Formula  Space group  Functional  Vzz(Ta) [×10²¹ V/m²]  Ta-site field-gradient asymmetry parameter  abs(CQ) for Ta [MHz]  Highest NQR transition frequency for Ta [MHz]  Vzz(Nb) [×10²¹ V/m²]  Nb-site field-gradient asymmetry parameter
Ta₂NbIn  P4/mmm  r2SCAN  -24.4  0.00  1872  401  -4.30  0.00